Formula	Case	Functional	Remark	Work function with the adsorbate [eV]
bare Rh(111)	intact adsorbed MeNH2, coverage 1.01 per nm²	r2SCAN on r2SCAN+rVV10 geometries	-	4.12
(111) surface of iridium with 25% of its fcc hollows occupied by oxygen in a 2×2 superstructure	intact adsorbed SiMe3(OMe), surface coverage 0.98 nm⁻²	r2SCAN on r2SCAN+rVV10 geometries	a bond of the surface opens	4.54